First-principles data

1. cubic palladium silver arsenide (Pd$_{2}$AgAs) [Fm-3m], cell parameters taken from Pd$_{2}$AgSb: r²SCAN DOS within ~0.2 eV of E$_{F}$ 0.422 states/eV per atom, Fermi-surface average of v$_{F}$ 6.554 10⁵ m/s, ħω_p (directional average) 5.374 eV, mean ρ$_{0}$ × λ over crystal directions 11.49 10⁻¹⁶ Ω m²